According to OFR2, CaTiPt2Al in I-4m2 has an E_form of -1.0 eV/atom.
At the PBEsol level, K2NiF4-type calcium orthosilicate in I4/mmm (+1.6% axial strain in the [110] direction) shows a static relative permittivity of 17.
According to PBEsol, Nb3IrPt2 in P4/mmm has an electrical resistivity at 300 K of 14 μΩ-cm.
According to PBEsol, FrLuTe2 in P6_3/mmc has an atomic volume of 37 A^3/atom.
According to SCAN+rVV10, Ir4Cu3 in R3 (at 20 GPa) has an atomic volume of 12 A^3/atom.
According to r2SCAN, MoCoP in P-62m has a density of states within about 0.2 eV of the Fermi energy of 0.620 states/eV per atom.
According to r2SCAN+SOC, YZn2Ga2 in I4/mmm has an atomic volume of 18 A^3/atom.
At the r2SCAN level, Si3GeSn2 in I-4m2 (+3% biaxial strain in the (001) plane) (remark: doubtful: the gap is so narrow that the bands may be crossed or inverted) shows a calculated direct band gap of 0.064 eV.
According to PET-MAD-S 1.6 (machine-learned potential), Al2SiS in I-42d (+1% uniaxial strain along [100]) has an isotropic average of the lattice thermal conductivity tensor at 300 K of 25.40 W/mK, a κph(300 K) perpendicular to the c axis of 25.96 W/mK, a c-axis phonon thermal conductivity κph at T = 300 K of 24.29 W/mK and an isotropic average of the lattice thermal conductivity tensor at 300 K in the absence of isotopic disorder of 25.61 W/mK.
At the PBEsol level, BeAg2TiS4 in I-42m (-3% uniaxial strain along [100]) shows an E_strained − E_unstrained of 1.860 meV/atom and a stress along the uniaxial loading direction (positive for tension) of -0.983 GPa.
At the PBEsol level, TaIrPtNi in I-4m2 (remark: without LO-TO splitting) shows a highest phonon wavenumber at q = 0 (without LO–TO splitting) of 209 cm⁻¹.
At the r2SCAN+D3(BJ) level, VSnS3Se in P3m1 (on the lattice of VPtS3Se) shows a net spin moment of 0.2 μ_B/atom.
According to PBEsol, Rb2PdF2IBr in Pm has an E_form of -1.7 eV/atom.
At the r2SCAN level, CaZnSi in P6_3/mmc shows a lowest ω_opt(Γ) (< 0 if imaginary) of 96.40 cm⁻¹.
At the LDA level, PoCl in C2/m (biaxial ε∥ = +0.75%, (001) plane) (remark: doubtful: it relaxed to a cell whose proportions differ from the given one's by over 8%) shows a lowest ω_opt(Γ) (< 0 if imaginary) of 35.31 cm⁻¹.
According to HSE06, GaAl3As4 in P3m1 has an atomic volume of 23 A^3/atom.
According to PBEsol, Ca2PSb2 in Immm has an E_form of -0.8 eV/atom.
According to HISS, ZrPt2S5Se in P3m1 has a calculated direct band gap of 2.037 eV.
According to PBEsol, PoO2 in Fm-3m (+2% biaxial strain in the (001) plane) has a calculated energy band gap of 1.3 eV.
At the PET-OMAD-S (machine-learned potential) level, La2Pd2SnAs in P-6m2 shows an E_form of -1.1 eV/atom.
According to PBEsol, K2SCl4IBr in I4 has a CBM effective mass of 0.47 m_0.
According to HSE06, Ta2Nb4Mo5W in Cm has an E_form of -0.1 eV/atom.
At the PBEsol level, CsRbGeBr4 in I4mm (-2% biaxial strain in the (110) plane) shows a lowest ω_opt(Γ) (< 0 if imaginary) of 22.78 cm⁻¹.
According to PBEsol, AuSbS2 in P-1 has a θD from the mean sound velocity of 139.5 K.
At the M06-SX level, AuRhS2 in R-3m shows a calculated direct band gap of 2.903 eV.
At the HSE06 level, SnZn4S5 in Imm2 (at the lattice parameters of SnZn4Se5) (remark: doubtful: the cells may differ in a second way, such as a distortion that only some of them made, so their differences needn't come from the stated change) shows a calculated direct band gap of 2.629 eV.
According to r2SCAN, chalcopyrite lithium indium ditelluride in I-42d (biaxial ε∥ = +0.8%, (110) plane) has a static relative permittivity of 9. In the lab, unstrained LiInTe2 (tetragonal, I-42d) shows a static permittivity of 7.9.
According to SevenNet-0 (machine-learned potential), GdOF in P4/nmm has a lowest ω_opt(Γ) (< 0 if imaginary) of 79.89 cm⁻¹.
According to PET-MAD-S 1.6 (machine-learned potential), In4SSe5 in C2/m has an atomic volume of 26 A^3/atom.
According to PBEsol, Na2TeBr3Cl3 in Cm has a calculated direct band gap of 2.540 eV.
According to HSE06, LiBaOH in P4/nmm has a calculated direct band gap of 3.341 eV.
At the PBEsol level, Al3GaP2As2 in Amm2 (+0.8% uniaxial strain along [100]) (remark: doubtful) shows an average ε∞ of 9.641 and an orientationally averaged refractive index in the long-wavelength limit of 3.105.